Formula & Case & Method & Remark & Mean ΔE$_r$ per molecule [eV] & Reaction energy of putting back the most weakly held molecule [eV] \\
\hline
amorphous SiO$_2$ surface with a Si-CH$_3$ density of 4.1 nm⁻² & full inhibitor layer of aniline (bound by aniline → C6H6N* + H*, opening a bond of the surface), 1.45 nm² cell, 2.8 molecules per nm² & optB88-vdW//r2SCAN+rVV10 & r2SCAN+rVV10 missed its lab check on layers' densities and losses; one patch of a glass that a learned potential made; sensitive to the site; the slab may have a lower form; this layer may not form & -0.81 & -0.29 \\